Calculated properties

Crystal, Symmetry, Functional, Remark, Bulk elastic modulus [GPa]
CGe2Si2, "Imm2, No. 44", PET-OMAD-S (machine-learned potential), -, 107
TaFeIrAl, "F-43m, No. 216", HSE, -, 235
IrRhZnAl, "F-43m, No. 216", HSEsol+SOC, -, 239
KYIn2I6, "R3, No. 146", GGA-PBEsol, -, 12
Zr2PtRuSi2, Pmn21, PET-OMAD-S (machine-learned potential), -, 180
SrCa5Ge2O2, "I4/mmm, No. 139", GGA-PBEsol, -, 61
MgZnAl, Imma, GGA-PBEsol, -, 66
In2GaAlSb4, "P3m1, No. 156", GGA-PBEsol, -, 47
ZnCo2In, "P4/mmm, No. 123", HSEsol, -, 178
ScAlSi, "I41md, No. 109", GGA-PBEsol, -, 94
Au2AgGa2, P-3m1, HSE, doubtful: it relaxed to a cell whose proportions differ from the given one's by over 8%, 82
CsSiO6I, P312, PBE0+SOC, -, 67
NaSnAs, "P63mc, No. 186", rev-vdW-DF2, -, 28
Mg3CuS3Se, "Cm, No. 8", PET-MAD-S 1.6 (machine-learned potential), -, 57
CdPSeS2, "C2/m, No. 12", rVV10, -, 28
ScGa2AlO6, "R-3, No. 148", MACE-MPA-0 (machine-learned potential), -, 162
SrCoGa, "P4/nmm, No. 129", GGA-PBEsol, -, 35
InGaSeS, "Pm, No. 6", HISS, -, 14
ordered Sc0.5Al0.5N, "Pmmm, No. 47", r²SCAN, -, 237
Y2SnS, "R-3m, No. 166", HSEsol, -, 77
NaMgAsO4, "I-4, No. 82", PET-OMat-S+D3(BJ) (machine-learned potential), -, 47
MgZn2Se3, "P31m, No. 157", GGA-PBEsol, -, 58
AlIn6GaN8, P3m1, GGA-PBEsol, -, 146
Al4ZrSiO10, "Amm2, No. 38", GGA-PBEsol, -, 193